First-principles data

[PBEsol+DMFT] VIrAl₂ [No. 225], substitutional Pt impurity at the Ir site (Pt(Ir)), 1 of 8 replaced: largest lasting moment of a d shell in the paramagnet = 2.710 μB, largest instantaneous moment of a d shell = 3.034 μB
[r2SCAN+D3(BJ)] ordered Ga₀.₇₅Al₀.₂₅Se₀.₆₂₅S₀.₃₇₅ [No. 156], substitutional P impurity at the S site (PS) (site 2 of 3), 1 of 9 replaced: net spin moment of the cell = 1 μB, largest spin moment on one atom = 0.318 μB
[DFT-HSE06] Ba₂PdPH(010) [No. 11], t_film = 6.6 Å: distance between the film's outermost nuclei = 4.735 Å, shortest distance between two atoms = 1.666 Å
[DFT-PBEsol] Mn₂Ga₂Sn [No. 164]: formation energy = 0.00 eV/atom
[r2SCAN+SOC] Mo₃Cr [No. 223]: density of states within about 0.4 eV of the Fermi level = 0.672 states/eV per atom
[PET-OMAD-S (machine-learned potential)] ordered Sc₂PSe₀.₇₅S₀.₂₅ [No. 42]: volume = 18.6 Å³/atom
[GAM] CsLaPbF₆ [No. 143], neutral native La interstitial (Laᵢ), supercell of 27 atoms (remark: doubtful): calculated gap between filled and empty levels = 0.000 eV
[DFT-r2SCAN] BaGa2Se4 [Cccm], P substituting for Se (site 1 of 2), 1 in 16: lattice constant a = 6.298 Å, lattice constant b = 11.35 Å, lattice constant c = 11.48 Å, mean distance from the doped site to its 2 nearest neighbours = 2.354 Å, change in volume per atom = -0.391 %
[PET-OMAD-S (machine-learned potential)] ordered Zn₁.₅Cd₀.₅TaN₃ [No. 5]: shear modulus (Hill average) = 25.56 GPa, Young's modulus (Hill average) = 70.44 GPa, highest zone-centre vibration of the computed cell = 791.0 cm⁻¹, Poisson's ratio (Hill average) = 0.378, longitudinal speed of sound in a polycrystal = 3.855 km/s, transverse speed of sound in a polycrystal = 1.708 km/s
[DFT-HSE06] Hf₈C₄N₃ [No. 12], neutral N on the C site (NC) (site 2 of 3), supercell of 30 atoms: density of states within about 0.4 eV of the Fermi level = 0.177 states/eV per atom
[DFT-HSE06] Zr₃PdZn₂(101) [No. 123], t_film = 12.5 Å: density of states within about 0.2 eV of the Fermi level = 0.527 states/eV per atom
[SOGGA] Sc₂Sb(101) [No. 129], t_film = 3.7 Å (remark: doubtful: it includes the strain energy of another functional's geometry): surface energy = 1.58 J/m2